crystal & case & method & remark & indium-115 quadrupole coupling constant eQV_zz/h [MHz] & asymmetry parameter η \\
\hline
c-In2O3 & C replacing O complexed with F replacing O (C(O)–F(O)), charge 0, spin 1/2, about C1 symmetry, nucleus: In with 4 O at 2.11 to 2.23 Å and 1 C at 2.17 Å, 2.17 Å from the atom with the most spin & HSE06 & this charge is never the stable one; the sign means little, as η is near 1 & -358 & 0.90 \\